Simulation summary

Task: estimate the r2SCAN+rVV10 result for CrPSe3 (space group P-1).
Answer: nearest-neighbour P–P distance 2.24 angstrom, distance between the nearest phosphorus and selenium atoms 2.24 angstrom and distance between the nearest chromium and selenium atoms 2.48 angstrom

Q: What does r²SCAN give for tetragonal Y2IrPdC (space group P4/mmm)?
A: The distance between the nearest iridium and carbon atoms is 1.90 angstrom, the distance between the nearest yttrium and carbon atoms is 2.49 angstrom and the distance between the nearest yttrium and palladium atoms is 3.13 angstrom.

Task: estimate the r²SCAN result for tetragonal MgVIr2 (space group P4/mmm).
Answer: distance between the nearest vanadium and iridium atoms 2.59 angstrom and distance between the nearest magnesium and iridium atoms 2.76 angstrom

Task: estimate the r2SCAN+rVV10 result for monoclinic CsRb2K2P4 (space group C2/m).
Answer: nearest-neighbour P–P distance 2.18 angstrom, distance between the nearest potassium and phosphorus atoms 3.34 angstrom, distance between the nearest rubidium and phosphorus atoms 3.43 angstrom and distance between the nearest cesium and phosphorus atoms 3.65 angstrom

Task: estimate the r²SCAN result for cubic CaCu4In (space group F-43m).
Answer: nearest-neighbour Cu–Cu distance 2.52 angstrom, distance between the nearest calcium and copper atoms 2.98 angstrom and distance between the nearest copper and indium atoms 2.98 angstrom

Task: estimate the r²SCAN result for orthorhombic Zr6PtZn5 (space group Immm).
Answer: distance between the nearest zirconium and zinc atoms 2.85 angstrom and distance between the nearest zirconium and platinum atoms 2.88 angstrom

Q: What does r2SCAN+rVV10 give for monoclinic RbAcMgSe3 (space group P2_1/m)?
A: The distance between the nearest magnesium and selenium atoms is 2.51 angstrom, the distance between the nearest actinium and selenium atoms is 3.07 angstrom and the distance between the nearest rubidium and selenium atoms is 3.49 angstrom.

Task: estimate the r2SCAN+U result for orthorhombic MgNi2O4 (space group Pmmn).
Answer: distance between the nearest nickel and oxygen atoms 1.82 angstrom and distance between the nearest magnesium and oxygen atoms 2.06 angstrom

Task: estimate the r²SCAN result for cubic LaYAl4 (space group F-43m).
Answer: nearest-neighbour Al–Al distance 2.83 angstrom, distance between the nearest lanthanum and aluminum atoms 3.32 angstrom and distance between the nearest yttrium and aluminum atoms 3.32 angstrom

Task: estimate the r2SCAN+rVV10 result for monoclinic AgCdCl3 (space group C2/m).
Answer: distance between the nearest silver and chlorine atoms 2.49 angstrom and distance between the nearest cadmium and chlorine atoms 2.55 angstrom

Task: estimate the r2SCAN+rVV10 result for monoclinic Sn2SCl2 (space group P2_1/m).
Answer: distance between the nearest tin and chlorine atoms 2.60 angstrom and distance between the nearest tin and sulfur atoms 2.62 angstrom

Task: estimate the r²SCAN result for CmIr2P2 (space group P4/nmm).
Answer: distance between the nearest iridium and phosphorus atoms 2.34 angstrom and nearest-neighbour distance d(Cm–P) 3.10 angstrom

Task: estimate the r2SCAN+rVV10 result for rhombohedral Tl3Bi3ZrSe8 (space group R-3m).
Answer: distance between the nearest zirconium and selenium atoms 2.74 angstrom, distance between the nearest bismuth and selenium atoms 2.93 angstrom and distance between the nearest thallium and selenium atoms 3.21 angstrom

Task: estimate the r2SCAN+rVV10 result for SiI2Br (space group C2/m).
Answer: distance between the nearest silicon and bromine atoms 2.21 angstrom and distance between the nearest silicon and iodine atoms 2.44 angstrom

Q: What does r²SCAN give for orthorhombic Ba7In3O2 (space group Cmmm)?
A: The distance between the nearest barium and oxygen atoms is 2.67 angstrom, the nearest-neighbour In–In distance is 3.49 angstrom and the distance between the nearest barium and indium atoms is 3.64 angstrom.

Task: estimate the r²SCAN result for monoclinic La2RuCuZn (space group P2_1/m).
Answer: distance between the nearest copper and zinc atoms 2.44 angstrom, distance between the nearest ruthenium and copper atoms 2.56 angstrom and distance between the nearest lanthanum and ruthenium atoms 2.76 angstrom